Simulation summary

According to r2SCAN meta-GGA, the (11-20) surface of CuPt-ordered InGaP2 (R3m) (6.0 Å film) has an EA of 4.79 eV.
According to DFT (PBEsol), a (010)-oriented NiPdGe₂ surface (Pmc2₁, No. 26) (6.0 Å thick film) has a work function φ of 4.29 eV.
According to r2SCAN meta-GGA, Lu₂Y₂S₃O₃ (C2, No. 5) has a ΔE_f of -2.98 eV/atom.
At the PBE+D3(BJ) level, As at the Te position (AsTe) in Pt₂S₂SeTe (Pm, No. 6) (1 out of 4) shows a substitutional energy of 0.07 eV.
According to DFT (PBE), a (100)-oriented GaIn₂Te₃ surface (Immm, No. 71) (8.7 Å thick film) has a work function φ of 4.61 eV.
At the DFT (PBEsol) level, L12 Cu₃Pd shows a ΔE_f of -0.10 eV/atom.
At the DFT (PBE) level, PbSrO₃ (Cmcm, No. 63) shows an electron band mass of 0.23 m_e.
At the DFT (PBEsol) level, InFe₃C (Pm-3m, No. 221) shows a density of states N(E) averaged over approximately E_F ± 0.4 eV of 1.018 states/eV per atom, a spin polarization around the Fermi energy of -38.88 % and a largest atomic spin magnetic moment of 1.151 μ_B.
At the DFT (PBE) level, the (11-20) surface of γ-MoC (P-6m2) (8.7 Å film) shows an average nearest-neighbor distance of 2.128 Å, a z_max − z_min of the slab's atomic positions of 7.101 Å and a min. internuclear distance of 2.029 Å.
At the DFT (PBE) level, Ge substituting for Al in Sc3AlN4 (R-3m) (1 in 4) shows a calculated maximum gap around the Fermi energy of 0.233 eV and a calculated energy separation between the highest filled and lowest empty states of 0.000 eV.
At the DFT (PBEsol) level, the (110) surface of LiF (Fm-3m) (21.3 Å film) shows an E_vac − E_VBM of 7.19 eV. Measurements on LiF (Fm-3m) find an ionisation energy of 12 eV (approximate value, top of F 2p valence band).
At the MACE-MPA-0+D3(BJ) (machine-learned potential) level, Sn₂TiHfO₈ (Imm2, No. 44) shows a Voigt–Reuss–Hill shear modulus of 89.84 GPa, an isotropic Young's modulus in the Voigt–Reuss–Hill (VRH) scheme of 233.8 GPa, a Γ-point frequency of the computational cell's topmost phonon branch of 762.4 cm-1, a HfTi₃O₈–HfSn₃O₈ mixing energy (Immm endmembers as reference) of 22.38 meV per atom, a Poisson's ratio from the Hill-averaged bulk and shear moduli of 0.301 and a longitudinal acoustic velocity (polycrystalline average) of 6.796 km/s.